Formula  Symmetry  Case  Functional  Remark  Result
4H-SiC  -  Sc-P pair (Sc_Si–P_C), in its lowest form at each charge  HSE06  not checked against measurements  change in charged-state formation energy at EF = VBM, q = +1, hydrostatic ΔV/V = -1.5% 428 meV; change in charged-state formation energy at EF = VBM, q = +1, hydrostatic ΔV/V = +1.5% -418 meV; strain-induced shift in formation energy under -2% in-plane biaxial strain on (001), q = +1, EF = E_VBM 1360 meV; strain-induced shift in formation energy under +2% in-plane biaxial strain on (001), q = +1, EF = E_VBM -1149 meV; formation energy at -1% strain under [100] uniaxial stress relative to the unstrained crystal, charge state +1, energetically most favourable orientation, Fermi level at the valence band maximum 308 meV; formation energy at +1% strain under [100] uniaxial stress relative to the unstrained crystal, charge state +1, energetically most favourable orientation, Fermi level at the valence band maximum -223 meV
Al  Fm-3m  Si diffusing by the vacancy mechanism, on Al's site, paired with a vacancy of Al  PBEsol on r²SCAN geometries  not checked against measurements  barrier to long-range 3D migration 0.59 eV; E_saddle,max (solute hops) − E_min (solute–vacancy pair) 0.59 eV; Eb(solute–vacancy), with Eb > 0 for attraction 0.06 eV
B diffusing outward at the Cu(100) surface  -  1.7 B atoms/nm², from its most stable site up to 2.15 Å deep to that on the surface  RPBE on rescaled rev-vdW-DF2 geometries  not checked against measurements; a host atom moved far off its site; metastable, as a structure with a displaced host atom lies lower  overall energy barrier without zero-point correction 0.15 eV
homogeneous gas-phase silylation step RuCl4 + SiHCl3 → Ru(SiCl3)Cl3 + HCl  -  -  transition-state theory with Eckart tunneling on ωB97M-V//ωB97X-D3(BJ)  not checked against measurements; a ground state's spin is unsure  log10(k∞/k_coll) at 100 °C -20.3; log10(k∞/k_coll) at 200 °C -17.1; log10(k∞/k_coll) at 300 °C -14.9; log10(k∞/k_coll) at 400 °C -13.4
HfO2(001) (monoclinic, aminated, 3.8 bridging NH2 + 3.8 bridging OH per nm²)  -  F atom (in F2N; bonded to N; F-N 1.39 Å) of reacted NF3 (split into F2N (on N) and F (on Hf)), coverage 0.95 per nm²  r²SCAN ΔSCF on r²SCAN+rVV10 geometries  its lab check passed, but had no case like this; the surface is metastable, as it has a lower form; other products may be lower; less sure, as electrons probably drifted into a level that the hole pulls down  BE(F 1s) relative to E_vac of the surface prior to adsorption (single-line experimental calibration) 692.25 eV
added Ag atom in a-La2Si2O7  -  charge -1, Fermi level at mid-gap, mean over cells' lowest sites  HSE06 on r²SCAN geometries  not checked against measurements; a learned potential made the glass  solution energy relative to an isolated Ag atom 1.03 eV
bixbyite Sc2O3  -  Br-on-O substitution  DD-RSH-CAM  this method missed its lab check on levels  emission bandwidth at 300 K for electron capture by a center of charge +2 0.76 eV
activated complex through which N2H4 oxidatively adds to MoI4 in the gas phase to yield Mo(NH2)2I4  -  triplet path, step 1 of 2  ωB97X-D3(BJ)  -  N···N separation for the bond broken by the reaction 1.44 Å; Mayer index for the N–N bond that undergoes scission 0.98; Mo-N distance, shorter of the reaction's new bonds 2.22 Å; MBO of the shorter Mo–N bond formed by the reaction 0.41; r(Mo–N) for the longer of the bonds formed in the reaction 2.60 Å; bond order from Mayer analysis of the longer Mo–N bond formed on going from reactants to products 0.17
C  Fd-3m  Ti on C's site, net spin 0 μB at charge 0 and 1 μB at charge -1  r2SCAN  the carrier changes its orbital on the way; from an extrapolated curve; such barriers missed their lab check, and real ones can be far lower  electron capture barrier Eb (classical, CCD, initial charge state q = 0) 0.00 eV
a single Cl adatom on Zr(0001)  -  -  PBEsol  -  closest Zr separation at the diffusion saddle point (lowest-barrier hop) 2.56 Å; transition-state height above the clean surface's topmost atom, for the lowest-barrier hop 1.79 Å; magnitude of the Hirshfeld atomic spin population N↑ − N↓ of the adatom at the easiest hop's saddle point 0.00 μB
Ruddlesden-Popper-type Sr4Ti3O10 with 2 K and 2 Ta substituting for Sr and Ti, respectively, per 2 formula units  -  lowest arrangement found, stress-free, space group C2, the ideal Ruddlesden-Popper cell's axes a ≤ b, single domain at 0 K and fixed strain  PBEsol  the same calculation in r2SCAN+rVV10 missed its lab check; the Ruddlesden-Popper cell can't hold tilts that may lower it; a very soft mode makes the permittivity uncertain along one axis; the cell is polar, so this may be a frozen ferroelectric's response  mean static dielectric constant ε0 142; static dielectric constant along a 203; static dielectric tensor component εbb 203; c-axis static κ 20.8
amorphous SiO2 with 4.1 F atoms/nm²  -  C atom (bonded to 3 H and N; one of 2 alike) of intact adsorbed 1,3-dimethylimidazol-2-ylidene, coverage 0.69 per nm²  HSE06 ΔSCF on r²SCAN+rVV10 geometries  not checked against measurements; one small patch, and a learned potential made the glass; the surface is metastable, as it has a lower form  core-level C 1s binding-energy shift (relative to C bonded to 3 H and N in gaseous IMe) 0.58 eV
SiO2 (nitrided) on SiC (4H polytype, polar planes)  -  C atom (bonded to 4 Si at 1.78 to 1.87 Å; 2.7 Å from the defect's centre; 1.6 Å into the 4H-SiC from the interface at the Si face (0001) of 4H-SiC) at interstitial H (charge +1; 1.1 Å into the amorphous SiO2 from the interface at the Si face (0001) of 4H-SiC) in a stack  HSE06  one small model of the interface  ground-state IAO charge of C -1.09 e
the reaction CH3CH2I* → CH2CH2I* + H* on Ru(0001) precovered with 1.3 cod per nm²  -  1.59 nm² cell, cod: 1,5-cyclooctadiene  harmonic transition-state theory on rev-vdW-DF2  this method missed its lab check on clean surfaces' barriers; any barrier to entering the layer is left out; the saddle is mainly another motion than the bond's breaking; may be too fast, as any rise to the separated fragments isn't counted; a reactant or product has no intact minimum; further bonds break past the saddle  log10 of the unblocked reaction probability per gas-surface encounter at 300 °C (no blocking by the layer) 0.0
gas-phase formation of Al(CH3S)F2 and HF from AlF3 and CH3SH by protonolysis  -  -  ωB97M-V//ωB97X-D3(BJ)  -  enthalpy of reaction at 298 K 72.8 kJ mol⁻¹; Gibbs free energy of the products relative to the reactants at 100 °C and 1 bar 74.5 kJ mol⁻¹; Gibbs free energy of the products relative to the reactants at 200 °C and 1 bar 75.5 kJ mol⁻¹; Gibbs free energy of the products relative to the reactants at 300 °C and 1 bar 76.4 kJ mol⁻¹; Gibbs free energy of the products relative to the reactants at 400 °C and 1 bar 77.3 kJ mol⁻¹
amorphous indium-gallium oxide (1:1 In:Ga)  -  Ga atom (bonded to 4 O at 1.81 to 1.87 Å), defect-free, quenched sample 7  HSE06 on r²SCAN geometries  such values missed their lab check; a learned potential made the glass  ⁷¹Ga quadrupolar coupling constant C_Q 18.2 MHz